First-principles data

A surface As atom (bonded to 3 Ga, and to Si of the adsorbate; 0.2 Å below the adsorbate-free surface's top heavy atom) beside the adsorbed product of the step SiMe3(NMe2) → SiMe3* + NMe2* on clean GaAs(110) (θ = 0.74 nm⁻²) was studied in r2SCAN+rVV10 (remark: the product may have lower forms), where its shortest As–Ga bond length equals 2.42 Å, its As-Ga bond length (max) equals 2.54 Å and its r(As_surf–Si_ads) equals 2.38 Å.